Simulation summary

At the GGA-PBE level, monoclinic Fe3CoB4 [Pm] (-0.75% biaxial strain in the (001) plane) shows a magnetization M of 0.44 μB/atom.